Compound, Space group, Method, Result
C22H20Ag2F6N4O6S2, #2, r2SCAN+rVV10, mean Bader effective charge QB of Ag 0.68 e; mean Bader effective charge QB of C 0.33 e; mean Bader effective charge QB of O -1.39 e; mean Bader effective charge QB of N -1.17 e; mean Bader effective charge QB of H 0.07 e; mean Bader effective charge QB of S 3.50 e
MnGe2O6, P42/mnm, r2SCAN+U shifted to the HSE06 gap, "computed absorption edge offset above Eg 0.89 eV; photon energy at which the direct absorption coefficient reaches 10 μm⁻¹ 3.88 eV; 589 nm absorption coefficient due to k-conserving transitions 0.00 per μm; ideal solar cell efficiency η (thickness L = 0.5 μm, direct absorption) 1.5 %"